According to r2SCAN, the monoclinic intermetallic V6Mo (1 0 0) surface (#12) (4.4 Å thin film) has a vacuum work function of 3.78 eV. According to LDA, orthorhombic ordered CaAl0.5Ga3.5 (#21) (remark: doubtful: it includes the strain energy of another functional's geometry) has an excess enthalpy over a mechanical mixture of I4/mmm CaAl4 and I4/mmm CaGa4 of -15.63 meV atom⁻¹. According to r2SCAN, a N dopant on a P site (site 1 of 2) in rhombohedral As3Ga7P2Sb2 (#160) (with 12.5% nitrogen) has a unit cell dimension a of 4.039 Å, a lattice parameter c of 69.29 Å, an avg. dopant–NN distance (4 neighbors) of 2.127 Å and a relative change in volume per atom of -1.658 %. According to r2SCAN+D4, the tetragonal As4La5S (1 1 0) surface (#139) (12.1 Å thin film) has a DOS within ~0.2 eV of E_F of 0.239 states/eV per atom. According to r2SCAN, an I dopant on a Te site (site 1 of 2) in monoclinic CdCu2GeSTe3 (#8) (substitution level 1/12) has a unit cell dimension a of 8.582 Å, a cell length b of 8.532 Å, a lattice parameter c of 7.141 Å, an avg. dopant–NN distance (4 neighbors) of 2.896 Å and a relative change in volume per atom of 1.607 %. At the HSE06 level, a C dopant on a N site (site 4 of 5) in monoclinic ordered Sc0.2Al0.8N (#8) (substitution level 1/15) shows a computed gap between the highest occupied and lowest unoccupied levels of 2.157 eV, a total magnetic moment per cell of 1 μB and a largest atomic spin magnetic moment of 0.506 μB. At the rev-vdW-DF2 level, a sheet of Ga2TeSe (P3m1) (3 layers) (remark: doubtful) shows an EA of 4.19 eV. At the HSE06 level, the (010) surface of Ti3Sn (Cmcm) (10.4 Å film) shows a vacuum work function of 4.06 eV. At the SCAN+rVV10 level, a neutral Se monovacancy in rhombohedral CsHSe (#160) (36 atoms per supercell, pure elements as reference) (remark: doubtful: it includes the strain energy of another functional's geometry) shows a defect formation enthalpy ΔH_f of 2.35 eV. According to HSEsol, stannite CdCu2GeTe4 (remark: doubtful) has a computed largest eigenvalue gap in the neighborhood of the Fermi level of 0.569 eV. At the HSE06 level, a Sn dopant on a Bi site in rhombohedral copper bismuth phosphide Cu4BiP10 (#160) (substitution level 1/4) shows a substitution energy of -0.86 eV. According to PET-OMat-S (machine-learned potential), a Zn dopant on a Cu site (next to 7 La and 2 Ru) in orthorhombic intermetallic La4RuCu3 (#25) (substitution level 1/12) has a substitution energy of -0.28 eV. At the HSE06 level, the rhombohedral ordered Hg0.75Zn0.25Te (11-20) surface (#160) (6.8 Å thin film) (remark: doubtful: it includes the strain energy of another functional's geometry) shows a surface formation energy of 0.17 J/m2. According to r2SCAN, trigonal ordered PtS0.2Se1.8 (#156) (remark: doubtful) has a DOS within ~0.4 eV of E_F of 0.211 states/eV per atom. At the HLE16 level, a neutral Zn vacancy in Zn4SSe3 (P-43m) (32-atom cell) shows a total magnetic moment per cell of 2 μB and a largest atomic spin magnetic moment of 0.319 μB. At the r2SCAN level, BaCa3Al8 (P3m1) shows a DOS within ~0.4 eV of E_F of 0.455 states/eV per atom. At the r2SCAN level, the (110) surface of Ta4NbW (P4/mmm) (4.6 Å film) shows a vacuum work function of 4.65 eV. At the HSE06 level, the tetragonal tantalum boride Ta3B2 (1 0 1) surface (#127) (8.7 Å thin film) shows a DOS within ~0.2 eV of E_F of 0.337 states/eV per atom. According to HSE06, neutral Ti on the Ge site in tetragonal titanium vanadium germanide Ti2VGe2 (#127) (calculated in a cell of 30 atoms) has a DOS within ~0.4 eV of E_F of 0.460 states/eV per atom. According to r2SCAN, cubic intermetallic Nb9Mo7 (#221) has a DOS within ~0.4 eV of E_F of 0.750 states/eV per atom. According to PBEsol, a Pb dopant on a Ti site (7-fold site) in tetragonal titanium selenide Ti5Se4 (#87) (substitution level 1/15) has a substitution energy of 3.71 eV. According to TM, the tetragonal CCaNNi (1 0 0) surface (#129) (5.1 Å thin film) (remark: doubtful: it includes the strain energy of another functional's geometry) has a surface formation energy of 1.67 J/m2. At the HSE06 level, monoclinic C2Ge2Si3Sn (#5) shows a computed largest eigenvalue gap in the neighborhood of the Fermi level of 0.882 eV and a computed gap between the highest occupied and lowest unoccupied levels of 0.882 eV. According to PET-OMat-S (machine-learned potential), a Mn dopant on a Ti site (3-fold site) in trigonal tungsten titanium carbide WTiC2 (#157) (substitution level 1/9) has a substitution energy of 1.14 eV. At the mBEEF level, a neutral Sr-on-La antisite (site 1 of 2) in SrLa2ZrO6 (R3) (70-atom cell, from the pure elements) (remark: doubtful: it includes the strain energy of another functional's geometry) shows a defect formation enthalpy ΔH_f of 4.15 eV. According to HSE06, the neutral O interstitial in orthorhombic yttrium scandium indium nitride YScIn2N4 (#65) (calculated in a cell of 32 atoms) has a computed largest eigenvalue gap in the neighborhood of the Fermi level of 1.342 eV and a computed gap between the highest occupied and lowest unoccupied levels of 1.342 eV. At the EAM (force field) level, TaW (R3) shows a mixing enthalpy (reference states: Ta and W, both in space group Pm-3n) of -22.74 meV atom⁻¹. At the HSE06 level, the (111) surface of L12 MnPd3 (Pm-3m) (11.1 Å film) shows a net magnetic moment μ of 1.33 μB/atom. According to MS-PBEl, a Cl dopant on a Se site (site 1 of 4) in triclinic zirconium tin selenide ZrSn3Se8 (#2) (substitution level 1/16) (remark: doubtful: it includes the strain energy of another functional's geometry) has a substitution energy of -1.09 eV. At the LDA level, an Au dopant on a Pt site (site 3 of 3) in monoclinic Pt3S7SeSn (#8) (with 16.7% gold) (remark: doubtful) shows a total magnetic moment per cell of 0.384 μB and a largest atomic spin magnetic moment of 0.081 μB. According to HSE06, Sr substituting for Ru in RuAl2 (Fddd) (1 in 8) (remark: doubtful) has a total magnetic moment per cell of 0.000 μB. According to HSE06, a neutral Ga monovacancy in trigonal intermetallic BaMgZn2Ga2 (#164) (24 atoms per supercell, pure elements as reference) (remark: doubtful: it includes the strain energy of another functional's geometry) has a defect formation enthalpy ΔH_f of 1.02 eV.